crystal, symmetry, system, theory, remark, result
GaN, -, "Zn-vacancy pair (Zn_{Ga}–Va_{Ga}), net spin 2 μB at charge 0 and 3 μB at charge -1, in a metastable form at charge 0", r2SCAN meta-GGA, "the same atoms are lower as another defect; may be a broken-symmetry spin state; the spin is unsure; such barriers missed their lab check, and real ones can be far lower", classical capture barrier from the configuration-coordinate curves (electron capture at charge 0) 2.34 eV; Marcus capture barrier (electron capture at charge 0) 2.06 eV; Marcus capture barrier (hole capture at charge -1) 0.01 eV
Ta2AlC, P63/mmc, Ca on the Al site, r2SCAN meta-GGA, -, magnetic moment of Ca 0 μB; relaxation volume 10.9 Å³; shortest Ca-Ta distance 2.94 Å; shortest Ca-Al distance 3.08 Å
"hydroxylated hexagonal La2O3(0001), with 10.0 OH per nm²", -, "reaction O-TaCl4* + H2O → O-TaCl3(OH)* + HCl (co-reactant's ligand exchange; following O-H* + TaCl5 → O-TaCl4* + HCl; the grafted Ta is bonded to two O of the surface; one surface proton has also moved), 1.20 nm² cell", transition-state theory on rev-vdW-DF2//r2SCAN+rVV10, r2SCAN+rVV10 missed its lab check on barriers; a lower path may exist; the products lie above the transition state; the saddle may be that of another motion, "log10 of the rate of crossing the barrier in s⁻¹ (from the gas at 1 Torr, per free site, 100 °C) 1.1; log10 of the rate of crossing the barrier in s⁻¹ (from the gas at 1 Torr, per free site, 200 °C) 1.4; log10 of the rate of crossing the barrier in s⁻¹ (from the gas at 1 Torr, per free site, 300 °C) 1.6; log10 of the rate of crossing the barrier in s⁻¹ (from the gas at 1 Torr, per free site, 400 °C) 1.8; log10 of the rate constant of crossing the barrier in s⁻¹ (from the adsorbed state, 100 °C) 5.9; log10 of the rate constant of crossing the barrier in s⁻¹ (from the adsorbed state, 200 °C) 7.6"
the reaction Ru(cymene)(tmm)* → Ru(cyclo[C(CH(CH3)2)CHCHC(CH2)CHCH])(tmm)* + H* on Ru(0001) precovered with 5.0 O per nm², -, "1.59 nm² cell, cymene: p-cymene, tmm: trimethylenemethane", harmonic transition-state theory on optB88-vdW//rev-vdW-DF2, "the same calculation in rev-vdW-DF2 missed its lab check on clean surfaces' barriers; any barrier to entering the layer is left out; may be too fast, as any rise to the separated fragments isn't counted", "log10 of the reaction probability per collision from the gas (300 °C, if the layer doesn't block it) 0.0"
the reaction Si3H8* → SiH3SiH2SiH2* + H* on Co/Si-terminated CoSi(100) precovered with 3.4 CO per nm², -, 1.17 nm² cell, harmonic transition-state theory on RPBE//rev-vdW-DF2, an adsorbate has partly split, "log10 of the backward rate constant in s⁻¹ (300 °C, per site at unit coverages) 8.5"
"Ge(111) with a full Cl monolayer, one per outermost Ge, plus 2.4 adsorbed O per nm²", -, "removal of one surface atom as GeCl(g), 1.25 nm² cell", HSE06//r2SCAN+rVV10, "not checked against measurements; a rebuilt layer, which a real surface needn't reach; an upper bound", "removal energy (at the easiest site found, with any ligands taken from the surface) 2.46 eV"
solid Lu(C11H24N3)(C5H5)2 (C11H24N3 has SMILES CC(C)[N-]C(=NC(C)(C)C)NC(C)C), -, "molecular crystal, space group Pbca, 8 formula units per primitive cell, hypothetical packing copied from the Yb analogue", PBE0-D4//rev-vdW-DF2, the same calculation in rev-vdW-DF2 missed its lab check on differences between like compounds, static sublimation energy (no vibrations) 114.6 kJ/mol; sublimation enthalpy at 298 K (estimated as the static energy minus 2RT) 109.7 kJ/mol; D4 dispersion part of the static sublimation energy 125.6 kJ/mol
short-circuited TaN(111)/Pca2_1-Hf0.5Zr0.5O2(001)/TaN(111) heterostructure with each electrode terminated by its Ta plane, -, "8 cation planes thick, ordered alloy, rock-salt TaN strained to fit the film, abrupt single-domain model, polarization counted from cubic fluorite, with 1/2 F added for each outermost cation at its top interface, polarized away from the top interface, at the interface that the polarization points away from", r2SCAN+rVV10, not checked against measurements; an electrode reconstructed; the film reconstructed here, areal density of contacts from the film's Zr to the electrode's Ta 12.6 per nm²; shortest length of contacts from the film's Zr to the electrode's Ta 3.13 Å; mean length of contacts from the film's Zr to the electrode's Ta 3.55 Å; areal density of contacts from the film's Hf to the electrode's Ta 12.6 per nm²; shortest length of contacts from the film's Hf to the electrode's Ta 3.14 Å; mean length of contacts from the film's Hf to the electrode's Ta 3.61 Å
protonolysis reaction TiCl3F(g) + HCl(g) → TiCl4(g) + HF(g), -, -, PW6B95-D3(BJ)//ωB97X-D3(BJ), the same calculation in ωB97M-V missed its lab check on activation energies, "activation enthalpy at 298 K (from separated reactants, singlet path) 54.7 kJ/mol"
Ir(CH2CHCH2)3* → Ir(CH2CHCH2)2(CH2CHCH)* + H* on Ir(100), -, -, rev-vdW-DF2, this method missed its lab check, activation barrier from the adsorbed reactant 0.54 eV; energy of the transition state relative to the gas-phase reactant -1.25 eV
Y at the Σ13 (431)[-111] symmetric tilt grain boundary in bcc Mo, -, "substituting for Mo 2.3 Å from the boundary plane, one solute atom per 1.01 nm²", r2SCAN meta-GGA, this method missed its lab check, segregation energy from a substitutional site in bulk Mo (negative if bound) -0.35 eV
antipolar orthorhombic (Pbca) ZrO2 with Si on 3.12% of the cation sites and Ti on 3.12% of the cation sites, -, "stress-free, one quasi-random Zr30SiTiO64 cell", GGA-PBEsol, not checked against measurements, shortest edge of the pseudocubic cell 5.002 Å; middle edge of the pseudocubic cell 5.062 Å; longest edge of the pseudocubic cell 5.221 Å
wurtzite AlN, P63mc, "Hf on Al's site next to Hf on Al's site, charge +1, spin 1/2, about Cs symmetry, nucleus: Al with 4 N at 1.85 to 1.90 Å, 3.24 Å from the atom with the most spin", HSE06 hybrid DFT, -, quadrupole coupling eQVzz/h of ²⁷Al -3.71 MHz; field-gradient asymmetry η 0.31; net spin on the atom (in its Voronoi cell) 0.007 electrons; net s spin on the atom (in its PAW sphere) 0.001 electrons; net p spin on the atom (in its PAW sphere) 0.002 electrons; net d spin on the atom (in its PAW sphere) 0.001 electrons
AlEt3 adsorbed on bare In0.5Ga0.5As(110), -, "coverage 0.69 per nm², intact", r2SCAN+rVV10, the alloy is an ordered stand-in, deformation energy of the surface 0.63 eV; deformation energy of the adsorbate 2.51 eV; interaction energy of the deformed adsorbate and surface -4.73 eV; nonlocal dispersion term of the adsorption energy -0.51 eV
amorphous InGaZnO4 of low density (5.24 g/cm³), -, "O atom (bonded to 2 In and 1 Ga; to 2 In and 2 Ga without the defect; 3.21 Å from the defect) at interstitial H (charge +1; as a hydroxyl; nearest metals Ga at 2.4 Å, Ga at 2.6 Å, In at 2.8 Å, In at 3.1 Å and Zn at 3.3 Å)", HSE06 on r2SCAN geometries, such values missed their lab check; a learned potential made the glass; includes a lasting rearrangement of the glass, quadrupole coupling C_Q of ¹⁷O -1.89 MHz
ZrO2 with the monoclinic P21/c structure and dual cation substitution by Sc (12.5%) and Mo (6.25%), -, "stress-free, one quasi-random Zr26Sc4Mo2O64 cell", HSE06 on r2SCAN+rVV10 geometries, not checked against measurements, highest filled level relative to the polar Pca21 phase's (aligned at the anions) 0.00 eV; lowest empty level relative to the polar Pca21 phase's (aligned at the anions) -0.03 eV